At the DFT-PBE level, ordered Na₀.₅Li₀.₅BO₂ (I-4, no. 82) (remark: doubtful) shows a hole mass (harmonic mean over directions) of 3.443 m_e. According to RPBE, ordered Ga₁.₅Al₀.₅O₃ (Cm, no. 8) (+1% equibiaxial strain in (100), other strain components zero) has a hole mass (harmonic mean over directions) of 3.789 m_e. According to DFT-PBEsol, LiLa2FeO6 (R-3) (+1.2% biaxial strain in the (0001) plane) has a hole mass (harmonic mean over directions) of 1.127 m_e, a largest spin moment on one atom of 2.289 μB, an energy relative to the unstrained cell of 1.912 meV/atom and a mean in-plane stress, positive in tension of 2.588 GPa. At the rVV10 level, HfPtS4 (P2/m) shows a hole mass (harmonic mean over directions) of 0.575 m_e. According to DFT-PBEsol, Ta2O5 (Pmmn) (-1.5% uniaxial strain along [001]) has a hole mass (harmonic mean over directions) of 2.041 m_e, an energy relative to the unstrained cell of 7.037 meV/atom and a uniaxial stress, positive in tension of -10.82 GPa. At the DFT-PBEsol level, CaIn2Te4 (I-4) shows a hole mass (harmonic mean over directions) of 0.968 m_e, a shear modulus (Hill average) of 6.26 GPa, a Young's modulus (Hill average) of 16.77 GPa, an elastic constant C11 of 52.27 GPa and an elastic constant C12 of 16.69 GPa. According to mBJ, CuInW₂O₈ (P2, no. 3) (remark: doubtful) has a hole mass (harmonic mean over directions) of 2.775 m_e. According to GFN1-xTB (tight binding), GeC (P6₃/mmc, no. 194) (remark: doubtful: it relaxed to a cell whose proportions differ from the given one's by over 8%) has a hole mass (harmonic mean over directions) of 0.709 m_e. According to DFT-PBE, ordered InSe₀.₅S₀.₅ (Pmn2₁, no. 31) has a hole mass (harmonic mean over directions) of 0.648 m_e, a shear modulus (Hill average) of 13.85 GPa, a Young's modulus (Hill average) of 32.61 GPa, a Poisson's ratio (Hill average) of 0.177 and a longitudinal speed of sound in a polycrystal of 2.628 km/s. According to DFT-PBE, Cs2S3 (Cmc21) has a hole mass (harmonic mean over directions) of 3.825 m_e. At the SCAN level, kalsilite (KAlSiO4) (P63) shows a hole mass (harmonic mean over directions) of 1.962 m_e. At the DFT-r2SCAN level, AlBN₂ (Pmma, no. 51) (at p = 4.5 GPa) shows a hole mass (harmonic mean over directions) of 1.418 m_e. At the PBE+D3(BJ) level, Al₃P₂As (Imm2, no. 44) (fixed Ga₃P₂As cell) shows a hole mass (harmonic mean over directions) of 0.361 m_e. According to DFT-PBE, HfTi3O8 (Immm) (+1.5% uniaxial strain along [010], other dimensions held) has a hole mass (harmonic mean over directions) of 3.231 m_e, an energy relative to the unstrained cell of 3.148 meV/atom and a uniaxial stress, positive in tension of 5.886 GPa. According to GFN1-xTB (tight binding), Si₂CN₄ (Aea2, no. 41) ((001) plane strained biaxially by +3.6%) has a hole mass (harmonic mean over directions) of 2.114 m_e, an energy relative to the unstrained cell of 36.41 meV/atom and a mean in-plane stress, positive in tension of 10.96 GPa. According to DFT (LDA), ordered Mg₀.₅Zn₀.₅Se (P3m1, no. 156) has a hole mass (harmonic mean over directions) of 0.308 m_e, a shear modulus (Hill average) of 20.60 GPa, a Young's modulus (Hill average) of 55.28 GPa, an elastic constant C11 of 88.26 GPa and an elastic constant C12 of 45.58 GPa.